| Formula | Symmetry | Theory | Result |
|---|---|---|---|
| PdInSn | Fmmm | r²SCAN | imaginary part of the interband dielectric function at 0.5 eV 70; imaginary part of the interband dielectric function at 0.75 eV 50; imaginary part of the interband dielectric function at 1 eV 37; imaginary part of the interband dielectric function at 1.25 eV 31; imaginary part of the interband dielectric function at 1.5 eV 32; imaginary part of the interband dielectric function at 2 eV 24 |
| Y₄Au₃Sn | Pmm2 | r²SCAN | imaginary part of the interband dielectric function at 0.5 eV 69; imaginary part of the interband dielectric function at 0.75 eV 38; imaginary part of the interband dielectric function at 1 eV 28; imaginary part of the interband dielectric function at 1.25 eV 24; imaginary part of the interband dielectric function at 1.5 eV 22; imaginary part of the interband dielectric function at 2 eV 12 |
| RuIn₂ | P4/mmm | r²SCAN | imaginary part of the interband dielectric function at 3 eV 6.2; imaginary part of the interband dielectric function at 5 eV 13 |
| Bi2Cu2InO4Te2 | I4/mmm | r2SCAN+rVV10 | imaginary part of the interband dielectric function at 3 eV 5.5; imaginary part of the interband dielectric function at 5 eV 8.2 |
| Ba₂ThIrO₆ | Fm-3m | r²SCAN | imaginary part of the interband dielectric function at 0.5 eV 0.17; imaginary part of the interband dielectric function at 0.75 eV 0.03; imaginary part of the interband dielectric function at 1 eV 0.00; imaginary part of the interband dielectric function at 1.25 eV 0.00; imaginary part of the interband dielectric function at 1.5 eV 0.00; imaginary part of the interband dielectric function at 2 eV 0.01 |
| Ca3Zn2Si2 | C2/m | r²SCAN | imaginary part of the interband dielectric function at 3 eV 10; imaginary part of the interband dielectric function at 5 eV 6.0 |
| BaPt₃GeSb | Cmcm | r²SCAN | imaginary part of the interband dielectric function at 3 eV 12; imaginary part of the interband dielectric function at 5 eV 6.4 |
| Sc4RuIn3 | P4/mmm | r²SCAN | imaginary part of the interband dielectric function at 0.5 eV 36; imaginary part of the interband dielectric function at 0.75 eV 29; imaginary part of the interband dielectric function at 1 eV 30; imaginary part of the interband dielectric function at 1.25 eV 26; imaginary part of the interband dielectric function at 1.5 eV 25; imaginary part of the interband dielectric function at 2 eV 20 |
| FeCoGe₄ | I4/mcm | r²SCAN | imaginary part of the interband dielectric function at 0.5 eV 59; imaginary part of the interband dielectric function at 0.75 eV 44; imaginary part of the interband dielectric function at 1 eV 34; imaginary part of the interband dielectric function at 1.25 eV 42; imaginary part of the interband dielectric function at 1.5 eV 41; imaginary part of the interband dielectric function at 2 eV 34 |
| BaPtAuIn | R3m | r²SCAN | imaginary part of the interband dielectric function at 0.5 eV 67; imaginary part of the interband dielectric function at 0.75 eV 37; imaginary part of the interband dielectric function at 1 eV 16; imaginary part of the interband dielectric function at 1.25 eV 16; imaginary part of the interband dielectric function at 1.5 eV 14; imaginary part of the interband dielectric function at 2 eV 7.7 |
| ScZrIr | Pnma | r²SCAN | imaginary part of the interband dielectric function at 3 eV 14; imaginary part of the interband dielectric function at 5 eV 12 |
| Sc₆As₃Se₂S | C2/m | r²SCAN | imaginary part of the interband dielectric function at 0.5 eV 8.3; imaginary part of the interband dielectric function at 0.75 eV 3.3; imaginary part of the interband dielectric function at 1 eV 2.1; imaginary part of the interband dielectric function at 1.25 eV 1.5; imaginary part of the interband dielectric function at 1.5 eV 2.3; imaginary part of the interband dielectric function at 2 eV 5.0 |
| La₂Pd₆P₃ | P-62m | r²SCAN | imaginary part of the interband dielectric function at 0.5 eV 58; imaginary part of the interband dielectric function at 0.75 eV 33; imaginary part of the interband dielectric function at 1 eV 27; imaginary part of the interband dielectric function at 1.25 eV 29; imaginary part of the interband dielectric function at 1.5 eV 21; imaginary part of the interband dielectric function at 2 eV 19 |
| Fe3Ge | Fm-3m | r²SCAN | imaginary part of the interband dielectric function at 0.5 eV 25; imaginary part of the interband dielectric function at 0.75 eV 5.4; imaginary part of the interband dielectric function at 1 eV 5.4; imaginary part of the interband dielectric function at 1.25 eV 11; imaginary part of the interband dielectric function at 1.5 eV 15; imaginary part of the interband dielectric function at 2 eV 24 |
| YAu₄Zn | C2/m | r²SCAN | imaginary part of the interband dielectric function at 3 eV 8.6; imaginary part of the interband dielectric function at 5 eV 6.9 |
| MgHf₄S₈ | C2/m | r²SCAN | imaginary part of the interband dielectric function at 3 eV 10; imaginary part of the interband dielectric function at 5 eV 3.4 |